| Crystal | Space group | Case | Method | Remark | Result |
|---|---|---|---|---|---|
| In–As oxidation by H₂O₂(aq) in InAs modeled as the In(OH)₂(H₂O)-AsH₂ cluster | - | 6 additional explicit water molecules, 1 M etchant, stepwise oxidation | B3LYP-D4/C-PCM | this method missed its lab check; the metal has fewer neighbors than in many solids, so may react far more easily than its film; the metal may hold too few waters; ωB97M-V's barriers on metals are below measured ones | Gibbs free energy increase at 25 °C between the two points that define the ωB97M-V barrier 104.8 kJ/mol |
| Ta₂C | P3̄m1, no. 164 | Hf diffusing by the vacancy mechanism, on the Ta sublattice, in a pair with one Ta vacancy | RPBE on r2SCAN geometries | the same calculation in r2SCAN missed its lab check | activation energy of diffusion at a fixed vacancy concentration 3.15 eV |
| Si₃H₈* dissociation to SiH₃SiHSiH₃* + H* on the (111) face of Si-terminated CoSi₂ carrying 3.6 CO per nm² | - | slab cell with a surface area of 1.12 nm² | rev-vdW-DF2 | this method missed its lab check on clean surfaces' barriers | barrier height from the adsorbed reactant to the transition state 0.50 eV |
| OH/H-terminated Ge(100)-(2×1) (one of each per dimer, all OH on the same side of the dimer row) | - | band of the Hf-N stretch of N bonded to two C and Hf (mixed with the rock of CH3 bonded to N; symmetric N-C stretch of CH3 bonded to N; 2 modes per cell) at the reacting site after the step O-H* + Hf(NMe2)4 → O-Hf(NMe2)3* + HNMe2, 1.3 nm² per periodic cell | r2SCAN+rVV10 | the product may have lower forms | intensity-weighted ⟨ν̃_harm⟩ 514 cm-1; harmonic wavenumber after deuteration (H → D) 454 cm-1 |
| gaseous C2F5Br | - | name: bromopentafluoroethane | binary-encounter-Bethe (BEB) theory on G0W0 levels//ωB97X-D3(BJ) | not checked against measurements | Maxwellian electron-impact ionization rate coefficient at Te = 2 eV 9.5e-17 m³/s; Maxwellian electron-impact ionization rate coefficient at Te = 3 eV 1e-15 m³/s; Maxwellian electron-impact ionization rate coefficient at Te = 5 eV 8.9e-15 m³/s; Maxwellian electron-impact ionization rate coefficient at Te = 10 eV 5.9e-14 m³/s |
| MgO | Fm-3m | Al on Mg's site next to a vacancy of Mg, charge +1, spin 1, about C2v symmetry | PBEsol on HSE06 geometries | - | integrated spin density summed over all Al sites 0.00 electrons; integrated spin density summed over all Mg sites -0.02 electrons; integrated spin density summed over all O sites 2.02 electrons |
| a-InGaO (In:Ga = 1:2) | - | O atom (bonded to 1 In and 2 Ga; 3.16 Å from the defect) at interstitial H (charge -1; as H on metal; nearest metals Ga at 1.7 Å, In at 1.9 Å, Ga at 3.0 Å, Ga at 3.3 Å and In at 3.3 Å) | r2SCAN | such values missed their lab check; a learned potential made the glass; usually not the lowest form at this charge | ¹⁷O quadrupolar coupling constant C_Q 5.89 MHz; asymmetry ηQ of the quadrupole coupling tensor 0.36 |
| cleavage of the Ge-Ge linkage in the Ge cluster model GeH₂(OH)-GeH₃ by aqueous HF together with H₃O⁺ | - | 3 additional explicit water molecules, 1 M preassociated etchant, direct pathway without adduct formation | B3LYP-D4/C-PCM | this method missed its lab check; ωB97M-V's barriers for Ge and SiGe are far above those from measured etch rates | Gibbs free energy increase at 25 °C between the two points that define the ωB97M-V barrier 162.8 kJ/mol |